{"formula": "4H-SiC(0001), with one H on each top Si atom", "case": "etch step (*C)2SiF2 + HF(g) → (*C)SiF3 + *CH (HF breaking the Si-C back bond; once the site has reacted with 1 HF), 0.98 nm² cell", "xc": "r²SCAN+rVV10", "remark": "on the hexagonally stacked one of this polytype's two terraces; other bonds change too", "equilibrium length of the product's new Si-F bond [angstrom]": 1.58, "equilibrium length of the product's new C-H bond [angstrom]": 1.08}